DFT results

crystal & system & functional & remark & result \\
\hline
Ga2O3 with an amorphous structure & O atom (neighbours Ga at 1.86 Å (which has 4 O), Ga at 1.88 Å (4 O), Ga at 1.92 Å (2 O); 2.72 Å from the defect) at an O vacancy with one H 2.1 Å away (charge 0; as H on metal; the missing O was bonded to 2 Ga; the metals nearest to the vacant site are Ga at 1.2 Å, Ga at 2.2 Å, Ga at 3.2 Å, Ga at 3.5 Å and Ga at 3.5 Å) & LAK on r2SCAN geometries & a learned potential made the glass; this form is never the stable one in HSE06 & net s spin on the atom (in its PAW sphere) 0.006 electrons; net p spin on the atom (in its PAW sphere) 0.026 electrons \\
amorphous Ga-Zn-O with Ga:Zn = 2:1 & O atom (neighbours Ga at 1.81 Å (which has 4 O), Ga at 1.85 Å (3 O), Zn at 1.99 Å (4 O); 3.6 Å from the defect) at an O vacancy holding one H (charge 0; as H on metal; the missing O was bonded to 2 Ga and 1 Zn; nearest metals Ga at 1.7 Å, Ga at 1.9 Å, Zn at 2.0 Å, Zn at 3.1 Å and Ga at 3.3 Å) & LAK on r2SCAN geometries & a learned potential made the glass; it may ionize in a larger cell; this form is never the stable one in HSE06 & net s spin on the atom (in its PAW sphere) 0.011 electrons; net p spin on the atom (in its PAW sphere) 0.043 electrons \\
amorphous multicomponent oxide with In, Ga and Zn cations in a mole ratio of 1:4:1 & Ga atom (neighbours O at 1.87, 1.89 and 1.91 Å; nearest metal Zn at 3.00 Å; 3.12 Å from the defect) with the most spin in its sphere at an O vacancy holding one H (charge 0; as H on metal; the missing O was bonded to 3 Ga; nearest metals Ga at 1.8 Å, Ga at 2.1 Å, Ga at 2.3 Å, Zn at 2.8 Å and Ga at 3.1 Å) & HSE06 on r2SCAN geometries & a learned potential made the glass; this form is never the stable one in HSE06 & net s spin on the atom (in its PAW sphere) 0.225 electrons; net p spin on the atom (in its PAW sphere) 0.136 electrons; net d spin on the atom (in its PAW sphere) -0.001 electrons \\
amorphous In-Ga oxide (In:Ga = 1:5) & Ga atom (neighbours O at 1.84, 1.87, 1.87, 1.87 and 2.25 Å; nearest metal Ga at 2.90 Å; 5.66 Å from the defect) at an O vacancy holding one H (charge 0; as H on metal; the missing O was bonded to 4 Ga; nearest metals Ga at 1.9 Å, Ga at 2.1 Å, Ga at 2.5 Å, Ga at 2.5 Å and Ga at 2.6 Å) & LAK on r2SCAN geometries & a learned potential made the glass; it may ionize in a larger cell; this form is never the stable one in HSE06 & net s spin on the atom (in its PAW sphere) 0.006 electrons; net p spin on the atom (in its PAW sphere) 0.005 electrons; net d spin on the atom (in its PAW sphere) 0.001 electrons \\
InGaZnO4 with an amorphous structure & O atom (neighbours Ga at 1.94 Å (which has 3 O), Zn at 1.97 Å (4 O), In at 2.12 Å (5 O), Zn at 2.14 Å (4 O); 3.43 Å from the defect) at an O vacancy holding one H (charge 0; as H on metal; the missing O was bonded to 1 Ga and 2 Zn; nearest metals Ga at 1.9 Å, Zn at 1.9 Å, Zn at 2.2 Å, Zn at 3.4 Å and Ga at 3.8 Å) & LAK on r2SCAN geometries & a learned potential made the glass; it may ionize in a larger cell; this form is never the stable one in HSE06 & net s spin on the atom (in its PAW sphere) 0.012 electrons; net p spin on the atom (in its PAW sphere) 0.061 electrons \\
amorphous Ga-Zn-O with Ga:Zn = 1:2 & O atom (neighbours Ga at 1.88 Å (which has 3 O), Zn at 1.95 Å (4 O), Zn at 2.01 Å (4 O), Zn at 2.17 Å (4 O); 3.53 Å from the defect) at an O vacancy holding one H (charge 0; as H on metal; the missing O was bonded to 2 Ga and 1 Zn; nearest metals Zn at 1.6 Å, Ga at 1.9 Å, Ga at 2.1 Å, Zn at 3.1 Å and Zn at 3.5 Å) & LAK on r2SCAN geometries & a learned potential made the glass; this form is never the stable one in HSE06 & net s spin on the atom (in its PAW sphere) 0.006 electrons; net p spin on the atom (in its PAW sphere) 0.076 electrons \\
amorphous multicomponent oxide with In, Ga and Zn cations in a mole ratio of 4:2:3 & O atom (neighbours Ga at 1.82 Å (which has 2 O), Zn at 1.97 Å (4 O), In at 2.10 Å (5 O); 2.95 Å from the defect) at an O vacancy holding one H (charge 0; as H on metal; the missing O was bonded to 1 In, 1 Ga and 1 Zn; nearest metals Ga at 2.1 Å, Zn at 2.2 Å, In at 2.5 Å, Zn at 3.0 Å and Zn at 3.5 Å) & LAK on r2SCAN geometries & a learned potential made the glass; it may ionize in a larger cell; this form is never the stable one in HSE06 & net s spin on the atom (in its PAW sphere) 0.007 electrons; net p spin on the atom (in its PAW sphere) 0.074 electrons \\
amorphous Ga-Zn-O with Ga:Zn = 1:1 & Ga atom (neighbours O at 1.83, 1.83, 1.86 and 1.86 Å; nearest metal Ga at 3.05 Å; 4.16 Å from the defect) at an O vacancy with one H 3.2 Å away (charge 0; as H on metal; the missing O was bonded to 2 Ga and 1 Zn; the metals nearest to the vacant site are Ga at 1.6 Å, Zn at 1.7 Å, Zn at 2.6 Å, Ga at 3.1 Å and Ga at 3.2 Å) & HSE06 on r2SCAN geometries & a learned potential made the glass; this form is never the stable one in HSE06 & net s spin on the atom (in its PAW sphere) 0.002 electrons; net p spin on the atom (in its PAW sphere) 0.002 electrons; net d spin on the atom (in its PAW sphere) 0.001 electrons \\
amorphous In-Zn-O with In:Zn = 1:3 & Zn atom (neighbours O at 1.93, 1.94 and 2.00 Å; H at 1.61 Å; nearest metal Zn at 2.51 Å; 1.61 Å from the defect) at an O vacancy holding one H (charge 0; as H on metal; the missing O was bonded to 1 In and 3 Zn; nearest metals Zn at 1.6 Å, In at 2.1 Å, Zn at 2.1 Å, Zn at 2.1 Å and Zn at 3.1 Å) & HSE06 on r2SCAN geometries & a learned potential made the glass; it may ionize in a larger cell; this form is never the stable one in HSE06 & net s spin on the atom (in its PAW sphere) 0.004 electrons; net p spin on the atom (in its PAW sphere) 0.007 electrons; net d spin on the atom (in its PAW sphere) 0.009 electrons \\
amorphous In-Zn-O with In:Zn = 5:1 & O atom (neighbours In at 2.03 Å (which has 5 O), In at 2.08 Å (4 O), In at 2.16 Å (6 O); 3.38 Å from the defect) at an O vacancy holding one H (charge 0; as H on metal; the missing O was bonded to 3 In; nearest metals In at 2.1 Å, In at 2.1 Å, In at 2.2 Å, In at 3.1 Å and Zn at 3.5 Å) & LAK on r2SCAN geometries & a learned potential made the glass; the structure isn't a minimum in HSE06; it may ionize in a larger cell; this form is never the stable one in HSE06 & net s spin on the atom (in its PAW sphere) 0.007 electrons; net p spin on the atom (in its PAW sphere) 0.105 electrons \\
amorphous In-Zn-O with In:Zn = 1:2 & Zn atom (neighbours O at 1.95, 1.96 and 1.98 Å; nearest metal Zn at 2.64 Å; 2.03 Å from the defect) at an O vacancy holding one H (charge 0; as H on metal; the missing O was bonded to 1 In and 3 Zn; nearest metals Zn at 2.0 Å, Zn at 2.3 Å, Zn at 2.3 Å, In at 2.4 Å and Zn at 2.7 Å) & HSE06 on r2SCAN geometries & a learned potential made the glass; it may ionize in a larger cell; this form is never the stable one in HSE06 & net s spin on the atom (in its PAW sphere) 0.053 electrons; net p spin on the atom (in its PAW sphere) 0.053 electrons; net d spin on the atom (in its PAW sphere) 0.011 electrons \\
amorphous In-Ga-O with In:Ga = 1:2 & In atom (neighbours O at 2.07, 2.07, 2.11, 2.12 and 2.42 Å; nearest metal Ga at 3.16 Å; 4.35 Å from the defect) at an O vacancy with one H 2.4 Å away (charge 0; as H on metal; the missing O was bonded to 2 In and 1 Ga; the metals nearest to the vacant site are Ga at 1.7 Å, In at 2.0 Å, In at 2.6 Å, In at 3.1 Å and Ga at 3.5 Å) & HSE06 on r2SCAN geometries & a learned potential made the glass; this form is never the stable one in HSE06 & net s spin on the atom (in its PAW sphere) 0.003 electrons; net p spin on the atom (in its PAW sphere) 0.001 electrons; net d spin on the atom (in its PAW sphere) 0.000 electrons \\
amorphous multicomponent oxide with In, Ga and Zn cations in a mole ratio of 1:1:4 & In atom (neighbours O at 2.07, 2.13, 2.15, 2.16 and 2.36 Å; nearest metal Zn at 3.03 Å; 4.94 Å from the defect) at an O vacancy (charge +1; the missing O was bonded to 4 Zn; nearest metals Zn at 1.8 Å, Zn at 2.1 Å, Zn at 3.1 Å, Zn at 3.2 Å and In at 3.4 Å) & LAK on r2SCAN geometries & a learned potential made the glass; it may ionize in a larger cell; this form is never the stable one in HSE06 & net s spin on the atom (in its PAW sphere) 0.003 electrons; net p spin on the atom (in its PAW sphere) 0.001 electrons; net d spin on the atom (in its PAW sphere) 0.000 electrons \\
amorphous In-Ga-O with In:Ga = 1:1 & O atom (neighbours In at 2.04 Å (which has 3 O), In at 2.07 Å (5 O), In at 2.10 Å (6 O); 2.98 Å from the defect) at an O vacancy with one H 3.2 Å away (charge 0; as H on metal; the missing O was bonded to 1 In and 2 Ga; the metals nearest to the vacant site are In at 1.6 Å, Ga at 2.0 Å, Ga at 2.7 Å, Ga at 3.5 Å and In at 3.7 Å) & r2SCAN meta-GGA & a learned potential made the glass; this form is never the stable one in HSE06 & net s spin on the atom (in its PAW sphere) 0.004 electrons; net p spin on the atom (in its PAW sphere) 0.063 electrons \\
amorphous multicomponent oxide with In, Ga and Zn cations in a mole ratio of 1:1:2 & Zn atom (neighbours O at 1.93, 1.96, 2.01 and 2.01 Å; nearest metal Zn at 2.68 Å; 3.13 Å from the defect) at an O vacancy holding one H (charge 0; as H on metal; the missing O was bonded to 1 In and 2 Zn; nearest metals Zn at 1.7 Å, Zn at 2.0 Å, In at 2.3 Å, Zn at 3.0 Å and Zn at 3.1 Å) & r2SCAN meta-GGA & a learned potential made the glass; this form is never the stable one in HSE06 & net s spin on the atom (in its PAW sphere) 0.001 electrons; net p spin on the atom (in its PAW sphere) 0.001 electrons; net d spin on the atom (in its PAW sphere) 0.002 electrons \\
amorphous Ga-Zn oxide (Ga:Zn = 1:5) & O atom (neighbours Ga at 1.89 Å (which has 3 O), Zn at 2.01 Å (4 O), Zn at 2.03 Å (4 O), Zn at 2.03 Å (4 O); 3.18 Å from the defect) at an O vacancy holding one H (charge 0; as H on metal; the missing O was bonded to 2 Ga and 1 Zn; nearest metals Ga at 1.8 Å, Ga at 1.8 Å, Zn at 1.9 Å, Zn at 3.3 Å and Zn at 3.4 Å) & LAK on r2SCAN geometries & a learned potential made the glass; it may ionize in a larger cell; this form is never the stable one in HSE06 & net s spin on the atom (in its PAW sphere) 0.005 electrons; net p spin on the atom (in its PAW sphere) 0.053 electrons \\
amorphous multicomponent oxide with In, Ga and Zn cations in a mole ratio of 3:2:1 & In atom (neighbours O at 2.03, 2.07, 2.14, 2.14 and 2.31 Å; nearest metal In at 3.02 Å; 2.53 Å from the defect) at an O vacancy with one H 3.1 Å away (charge 0; as H on metal; the missing O was bonded to 2 In and 2 Ga; the metals nearest to the vacant site are Zn at 2.2 Å, In at 2.2 Å, In at 2.3 Å, In at 2.5 Å and Ga at 3.6 Å) & LAK on r2SCAN geometries & a learned potential made the glass; it may ionize in a larger cell; this form is never the stable one in HSE06 & net s spin on the atom (in its PAW sphere) 0.007 electrons; net p spin on the atom (in its PAW sphere) 0.000 electrons; net d spin on the atom (in its PAW sphere) 0.001 electrons \\
amorphous multicomponent oxide with In, Ga and Zn cations in a mole ratio of 4:1:1 & In atom (neighbours O at 2.07, 2.08, 2.15 and 2.18 Å; nearest metal In at 3.16 Å; 1.89 Å from the defect) with the most spin in its sphere at an O vacancy with one H 4.0 Å away (charge 0; as H on metal; the missing O was bonded to 3 In and 1 Ga; the metals nearest to the vacant site are In at 1.8 Å, In at 1.9 Å, In at 2.5 Å, In at 3.3 Å and In at 3.4 Å) & LAK on r2SCAN geometries & a learned potential made the glass; it may ionize in a larger cell; this form is never the stable one in HSE06 & net s spin on the atom (in its PAW sphere) 0.060 electrons; net p spin on the atom (in its PAW sphere) 0.054 electrons; net d spin on the atom (in its PAW sphere) 0.009 electrons \\
amorphous In-Zn-O with In:Zn = 2:1 & H atom (neighbours Zn at 1.61 Å (which has 3 O), Zn at 1.66 Å (3 O); nearest O at 2.54 and 2.55 Å) at an O vacancy holding one H (charge 0; as H on metal; the missing O was bonded to 2 In and 2 Zn; nearest metals Zn at 1.8 Å, Zn at 2.1 Å, In at 2.5 Å, In at 2.8 Å and In at 3.1 Å) & LAK on r2SCAN geometries & a learned potential made the glass; it may ionize in a larger cell; this form is never the stable one in HSE06 & net s spin on the atom (in its PAW sphere) 0.009 electrons \\
amorphous In-Ga-Zn oxide (In:Ga:Zn = 2:1:3) & H atom (neighbours In at 1.90 Å (which has 5 O), In at 2.06 Å (5 O); nearest O at 2.60 and 2.72 Å) at an O vacancy holding one H (charge 0; as H on metal; the missing O was bonded to 1 In and 2 Zn; nearest metals Zn at 1.9 Å, In at 2.2 Å, Zn at 2.2 Å, In at 2.8 Å and Zn at 3.1 Å) & r2SCAN meta-GGA & a learned potential made the glass; it may ionize in a larger cell; this form is never the stable one in HSE06 & net s spin on the atom (in its PAW sphere) 0.023 electrons \\
amorphous In-Ga-Zn oxide (In:Ga:Zn = 5:1:6) & In atom (neighbours O at 2.06, 2.08, 2.11 and 2.26 Å; nearest metal In at 2.97 Å; 1.98 Å from the defect) at an O vacancy holding one H (charge 0; as H on metal; the missing O was bonded to 2 In and 2 Zn; nearest metals Zn at 1.9 Å, In at 2.0 Å, In at 2.0 Å, Zn at 2.3 Å and Zn at 3.1 Å) & HSE06 on r2SCAN geometries & a learned potential made the glass; it may ionize in a larger cell; this form is never the stable one in HSE06 & net s spin on the atom (in its PAW sphere) 0.011 electrons; net p spin on the atom (in its PAW sphere) 0.010 electrons; net d spin on the atom (in its PAW sphere) 0.005 electrons \\
amorphous multicomponent oxide with In, Ga and Zn cations in a mole ratio of 1:3:2 & In atom (neighbours O at 2.07, 2.13, 2.16, 2.17 and 2.22 Å; nearest metal Ga at 2.97 Å; 5.39 Å from the defect) at an O vacancy with one H 3.9 Å away (charge 0; as H on metal; the missing O was bonded to 2 Ga and 1 Zn; the metals nearest to the vacant site are Zn at 1.4 Å, Ga at 1.9 Å, Ga at 2.3 Å, Zn at 3.1 Å and Zn at 3.7 Å) & r2SCAN meta-GGA & a learned potential made the glass; this form is never the stable one in HSE06 & net s spin on the atom (in its PAW sphere) 0.001 electrons; net p spin on the atom (in its PAW sphere) 0.001 electrons; net d spin on the atom (in its PAW sphere) 0.001 electrons \\
amorphous multicomponent oxide with In, Ga and Zn cations in a mole ratio of 5:1:3 & H atom (neighbours Zn at 1.63 Å (which has 3 O), Zn at 1.77 Å (4 O); nearest O at 2.71 and 2.71 Å) at an O vacancy holding one H (charge 0; as H on metal; the missing O was bonded to 2 In and 2 Zn; nearest metals Zn at 2.0 Å, In at 2.1 Å, In at 2.1 Å, Zn at 3.2 Å and Zn at 3.5 Å) & HSE06 on r2SCAN geometries & a learned potential made the glass; it may ionize in a larger cell; this form is never the stable one in HSE06 & net s spin on the atom (in its PAW sphere) 0.015 electrons \\
amorphous multicomponent oxide with In, Ga and Zn cations in a mole ratio of 2:3:1 & In atom (neighbours O at 2.08, 2.11, 2.13, 2.25, 2.31 and 2.35 Å; nearest metal Ga at 3.00 Å; 6.2 Å from the defect) at an O vacancy holding one H (charge 0; as H on metal; the missing O was bonded to 1 In, 2 Ga and 1 Zn; nearest metals Ga at 1.8 Å, Ga at 2.2 Å, In at 2.4 Å, Zn at 2.9 Å and Ga at 3.6 Å) & LAK on r2SCAN geometries & a learned potential made the glass; it may ionize in a larger cell; this form is never the stable one in HSE06 & net s spin on the atom (in its PAW sphere) 0.003 electrons; net p spin on the atom (in its PAW sphere) 0.000 electrons; net d spin on the atom (in its PAW sphere) 0.000 electrons \\